First-principles data

formula  space group  theory  mean Bader atomic volume of lanthanum [Å^3]  mean Bader atomic volume of cobalt [Å^3]  mean Bader atomic volume of zinc [Å^3]
ZnCo₅La₁₂  Immm  r2SCAN meta-GGA  28.6  23.2  35.9